Simulation summary

Crystal, System, Functional, Remark, Result
one C atom on a free-standing graphene sheet with a double-vacancy defect, at the landing position, r2SCAN+rVV10, bonds of the sheet break open, distance from the sheet's mid-plane 0.00 Å; Bader charge of C 0.10 e; magnetic moment in the PAW sphere of C 0.60 μB; shortest distance from the guest C to the sheet's C 1.36 Å; largest displacement of an atom of the sheet 0.32 Å; net spin moment 2 μB
single Cd atom on free-standing ML 1T-HfS₂ with a top-bottom S vacancy pair at the shortest possible separation, saddle-point geometry for through-sheet diffusion, r2SCAN+rVV10, -, distance from the sheet's mid-plane 0.06 Å; Bader charge of Cd -0.15 e; Hirshfeld moment of Cd 0.00 μB; net spin moment 0.0 μB; shortest Cd-S distance 2.63 Å; shortest Cd-Hf distance 2.63 Å
single Pb atom on freestanding 1H-phase MoSe₂ monolayer with both Se atoms removed from each of two neighbouring columns, relaxed adsorption geometry, r2SCAN+rVV10, this method missed its lab check, distance from the sheet's mid-plane 2.45 Å
"one Se atom on free-standing monolayer h-BN, four-atom hole around one N (that N and its three neighbours removed)", TS geometry for crossing the membrane, r2SCAN+rVV10, "bonds of the sheet break open; the top is no saddle, but the path's highest minimum", distance from the sheet's mid-plane 0.20 Å; Bader charge of Se 1.23 e; magnetic moment in the PAW sphere of Se 0.33 μB; shortest distance from the guest Se to the sheet's N 1.78 Å; largest displacement of an atom of the sheet 0.56 Å; deformation energy of the sheet 0.96 eV